Computed values

With r2SCAN on HSE06 geometries, we obtain for Hf on In's site next to a vacancy of In in InGaZnO4 (P2/m) (Ga and Zn ordered in rows, charge -1, spin 1/2, on the In site with 6 O at a mean 2.19 Å and the In site with 6 O at a mean 2.19 Å, about C1 symmetry, nucleus: In with 6 O at 2.09 to 2.27 Å, 2.23 Å from the atom with the most spin) (remark: the isotropic part lacks core polarization) a Fermi contact hyperfine parameter a of ¹¹⁵In of -78.1 MHz and an anisotropic ¹¹⁵In hyperfine interaction constant b (A∥ = a + 2b) of -2.40 MHz.

Calculations on a C atom (bonded to 3 H and C; one of 2 alike) of intact adsorbed acetylacetone (enol) on OH-terminated m-HfO2(-111) (terminal OH: 2.3 nm⁻², bridging OH: 2.3 nm⁻²) (surface coverage 0.76 nm⁻²) with HSE06 ΔSCF on r2SCAN+rVV10 geometries (remark: its lab check passed, but had no case like this; at best metastable, as a reacted form is lower; a bond of the surface opens) yield a C 1s BE (vs. E_vac of the adsorbate-free surface, one-point calibration to experiment) of 289.67 eV.

With ωB97M-V//r2SCAN+rVV10, we obtain for the reaction N-[C3H7Cl2Si]* + Hf(NMe2)4 → N-Hf(NMe2)3* + [C3H7Cl2Si]NMe2 (Hf(NMe2)4 = tetrakis(dimethylamido)hafnium) at a full inhibitor layer of trichloro(propyl)silane (bound by Si(nPr)Cl3 + H* → SiC3H7Cl2* + HCl; 2.6 per nm²), less one molecule per cell, on amorphous Si3N4 with 4.3 NH2 and 4.3 NH per nm² (1.16 nm² cell) (remark: not checked against measurements; a higher saddle may lie on the way; from a constrained structure, not a true saddle; its edge-sharing tetrahedra may be unusually reactive; one patch of a glass that a learned potential made; the slab has a lower form) an E_TS relative to the separated reactants of 1.68 eV and an activation barrier from the adsorbed state of 2.40 eV.

With CCSD(T)//ωB97X-D3(BJ), we obtain for gaseous WS2 (name: tungsten disulfide) (remark: not checked against measurements; a ground state's spin is unsure; spin-contaminated) a vertical ionisation energy (VIE) of 8.04 eV.

Calculations on S at the Σ13 (510)[001] symmetric tilt grain boundary in bcc Mo (interstitial, 3.95 solute atoms per nm²) with r2SCAN + Landauer transport (remark: this method missed its lab check on pure metals' clean boundaries; may not be converged) yield a Δγ_GB (specific resistance change from the clean GB) of 0.403 fΩ m², an AR of 0.991 fΩ m², a mean reflection coefficient for electrons of 55.0 % and a conductance per area from the Landauer formula of 0.5555 ×10¹⁵ S/m².

With r2SCAN, we obtain for a Ga atom (bonded to 4 O; 3.51 Å from the defect) at interstitial H (charge -1; as a hydroxyl; nearest metals In at 2.6 Å, In at 2.7 Å, In at 2.9 Å, In at 2.9 Å and Ga at 3.2 Å) in non-crystalline In–Ga–Zn oxide with [In]:[Ga]:[Zn] = 3:2:1 (remark: not checked against measurements; a learned potential made the glass; it may ionize in a larger cell; metals trap two of the electrons, and in HSE06 such forms are almost never as stable as charge +1; without the cell's charged background, about 0.2 eV higher per unit of positive charge; with the core hole its sign may differ) an initial-state contribution to the Ga 1s binding energy shift from the average over Ga atoms in the defect-free film of -0.27 eV and an initial-state Ga 1s core-level shift (CLS) from the same atom's binding energy in the pristine structure of -0.10 eV.

With PBE0-D3(BJ)//ωB97X-D3(BJ), we obtain for gaseous Ni(NH2)2 (name: diamidonickel) (remark: not checked against measurements; a ground state's spin is unsure) an adiabatic ionization energy of 8.20 eV.

Calculations on the etch step (*Si)2(*SiH)SiH + H2(g) → (*Si)(*SiH)SiH2 + *SiH (H2 breaking the Si-Si back bond) on Si(100) 2×1 with both atoms of every dimer bearing one H (simulation cell with a 1.18 nm² cross-section parallel to the surface) with transition-state theory on HSE06-D3(BJ)//r2SCAN+rVV10 (remark: r2SCAN+rVV10 missed its lab check on barriers) yield a log10 of the rate per vacant site in s⁻¹ for barrier crossing from the gas phase, 1 Torr and 25 °C of -38.8, a log10 of the rate per vacant site in s⁻¹ for barrier crossing from the gas phase, 1 Torr and 250 °C of -20.4 and a log10 of the rate per vacant site in s⁻¹ for barrier crossing from the gas phase, 1 Torr and 600 °C of -10.6.

Calculations on a Ta_Ga center in cubic gallium phosphide (charge state 0, 2 unpaired spins, defect concentration 1e20 cm⁻³) with r2SCAN + T-matrix and Boltzmann transport (remark: this method missed its lab check; leaves out scattering by the defect's spin or reorientation) yield an average phonon-defect scattering rate at 0.5 THz of 0.032 ns⁻¹, an average phonon-defect scattering rate at 1 THz of 0.64 ns⁻¹, an average phonon-defect scattering rate at 1.5 THz of 5.3 ns⁻¹, an average phonon-defect scattering rate at 2 THz of 53 ns⁻¹ and an average phonon-defect scattering rate at 3 THz of 63 ns⁻¹.

Calculations on gaseous AsH2⁻ (anion of: arsenic dihydride) with ωB97M-V//ωB97X-D3(BJ) yield a ground-state multiplicity of 1.

Calculations on the gas-phase dissociative ionization e⁻ + TaCl3(OiPr) → TaCl3⁺ + OiPr + 2 e⁻ with PBE0-D3(BJ)//ωB97X-D3(BJ) (remark: not checked against measurements) yield a 0 K thermochemical limit for the reaction of 12.09 eV.

With HSE06, we obtain for a V_Si center in hafnon (hafnium silicate) (charge 0, spin 1, about C1 symmetry, nucleus: Hf with 8 O at 1.97 to 2.36 Å, 4.19 Å from the atom with the most spin) (remark: a lower, rearranged state exists; the state is in doubt; the isotropic part lacks core polarization) a principal component of A(¹⁷⁷Hf) with the smallest absolute value of 5.46 MHz, a ¹⁷⁷Hf A-tensor eigenvalue of intermediate magnitude of 5.51 MHz and a principal component of A(¹⁷⁷Hf) with the largest absolute value of 7.39 MHz.